DFT results

Calculations on W5Ag2 in No. 12 with r2SCAN yield an average DOS within approximately ±0.2 eV of the Fermi level of 0.483 states/eV per atom.
With SevenNet-l3i5 (machine-learned potential), we obtain for NbAu4 in I4/m a cell volume per atom of 17.9 Å^3/atom.